According to r²SCAN, the vacancy-lanthanum pair (VF–LaCa) in CaF2 (calcium fluoride) (space group No. 225) (charge 0, atom: Ca with 7 F at 2.35 to 2.45 Å, 2.3 Å from the defect) has a net Bader charge on Ca in the ground state of 1.58 e.
According to r²SCAN, a substitutional calcium dopant (CaCu) in Cu (copper) (space group No. 225) has a partial charge on calcium from Bader analysis of 1.20 e, a μ(Ca) of 0 Bohr magnetons, a relaxation volume ΔV_rel of 14.7 Å³ and a minimum Ca-Cu distance of 2.67 Å.